Sc<sub>3</sub>Fe<sub>4</sub>Si<sub>4</sub> (Immm, No. 71); r²SCAN; principal component of the electric field gradient at the iron site: -5.27 ×10²¹ V/m²; electric field gradient asymmetry η at the iron nucleus: 0.41